Simulation summary

At the HSE06 on r2SCAN geometries level, In-doped 3C-SiC (F-43m) with 3.12% of the C sites substituted (1.5×10²¹ cm⁻³) (non-SOC calculation, ordered array of neutral impurities, host at its undoped r2SCAN lattice constants) (remark: not checked against measurements) shows a calculated mean energy of the lowest majority-spin In p level in the gap (above the valence band edge) of 1.23 eV, a calculated bottom of the lowest majority-spin In p level in the gap (above the valence band edge) of 1.23 eV, a calculated top of the lowest majority-spin In p level in the gap (above the valence band edge) of 1.23 eV, a filling of the lowest majority-spin In p level in the gap of 100 % and a share on In of the lowest majority-spin In p level in the gap of 32 %.